DFT results

Task: estimate the r²SCAN+rVV10//rev-vdW-DF2 result for the AlH(CH3)2 + RhCl(PF3)2 → AlH(CH3)2Cl + Rh(PF3)2 reaction with all species adsorbed on Al/Rh-terminated RhAl(110) (remark: this method puts whole depositions too far uphill; a bond is so stretched that an adsorbate may be little more than its pieces).
Answer: energy change of the surface reaction, each species adsorbed on its own -0.99 eV

Q: What does HSE06-D3(BJ)//r²SCAN+rVV10 give for the reaction BH* → B* + H* (decomposition of an adsorbed fragment; the group's H moves to a surface Ge atom that is bonded to its site) bridging neighbouring atoms of two dimers in one row (Si and Si) on otherwise clean pseudomorphic Si0.5Ge0.5(001)-2×1 on Si (−2.0% in-plane strain) (surface cell area 2.36 nm²) (remark: not checked against measurements; one random arrangement of the alloy; the reference surface relaxed to a lower form; the surface rearranged as it relaxed)?
A: The reaction energy ΔE is 0.78 eV.

Task: estimate the rev-vdW-DF2//r²SCAN+rVV10 result for the reaction [C2H2N3]* + Hf(NMe2)4 → NMe2* + [C2H2N3]Hf(NMe2)3* (Hf(NMe2)4 = tetrakis(dimethylamido)hafnium) at a full inhibitor layer of 1,2,4-triazole (bound by triazole + OH* → C2H2N3* + H2O; 4.2 per nm²) on amorphous HfO2 with 6.7×10¹⁴ OH/cm² (1.19 nm² surface unit cell) (remark: not checked against measurements; one patch of a glass that a learned potential made).
Answer: energy of the adsorbed products relative to the separated reactants -0.83 eV

Task: estimate the r²SCAN+rVV10 result for the reaction Cl* + aniline → NHPh* + HCl on β-Si3N4(0001) with 6.0 Cl and 6.0 NH per nm² (1.50 nm² cell) (remark: not checked against measurements).
Answer: energy of the adsorbed products relative to the separated reactants 0.08 eV, reaction energy to the fully separated products, referenced to the separated reactants 0.39 eV, reaction energy including product desorption, relative to the separated reactants, with the surface annealed 0.27 eV and product desorption energy 0.31 eV